First-principles data

Ga3AlP4 (I-42m), electron carriers by r²SCAN+SOC => Seebeck coefficient (1e+18 cm⁻³ doping, 600 K) -618 μV K⁻¹, Seebeck coefficient (1e+19 cm⁻³ doping, 600 K) -420 μV K⁻¹, Seebeck coefficient (1e+20 cm⁻³ doping, 600 K) -230 μV K⁻¹, Seebeck coefficient (1e+21 cm⁻³ doping, 600 K) -87 μV K⁻¹